Calculated properties

formula, symmetry, case, method, remark, specific surface energy [J/m^2]
BeZnSn2As4, I-4, "(100) surface, 11.4 Å film", PET-MAD-S 1.6 (machine-learned potential), -, 0.9
NiSrF₄(010) surface, "Cmc2₁, no. 36", film 14.3 angstroms in thickness, DFT (PBEsol), not the ground state, 0.4
NiNbTa(100) surface, "Fddd, no. 70", film 7.5 angstroms in thickness, SG4, doubtful: it includes the strain energy of another functional's geometry, 2.7
Hf₄GeC₂Bi(112̄0) surface, "P6̄m2, no. 187", film 8.3 angstroms in thickness, PET-OMAD-S (machine-learned potential), -, 2.0
PtTiSi₂(100) surface, "Pmn2₁, no. 31", film 10.0 angstroms in thickness, r²SCAN+SOC, doubtful: it includes the strain energy of another functional's geometry, 1.1
AuMoZr₂(110) surface, "P4/mmm, no. 123", film 9.6 angstroms in thickness, PET-OMAD-S (machine-learned potential), -, 1.8
BeCa₂N₂(100) surface, "I4/mmm, no. 139", film 3.5 angstroms in thickness, DFT (PBEsol), -, 1.1
AlBiS2, R-3m, "(11-20) surface, 8.7 Å film", mBEEF, doubtful: it includes the strain energy of another functional's geometry, 0.5